Simulation summary

| formula | space group | case | method | remark | result |
|---|---|---|---|---|---|
| Bi₃SbTe₆ | R3̄m | point defect Cᵢ, alloy with an ordered atomic arrangement | r2SCAN+rVV10 | this charge state isn't settled | Bader charge of the C atom in charge state 0 -1.17 e |
| P-doped amorphous SiO2 (PSG) with eight Si atoms for every P atom (simulation cell Si₃₂P₄O₇₄) | - | reaction Si-O + H2S → Si-SH + H-O of one molecule with one Si-O bond, one site picked for a low-lying product, d(Si–O) = 1.63 Å, ∠Si–O–Si = 137°, attacked Si bound to 4 O, leaving O to 2 Si | r2SCAN+rVV10 | not checked against measurements; the glass is a bond-switching model | reactant complex energy with respect to the isolated molecule and the empty glass -0.46 eV |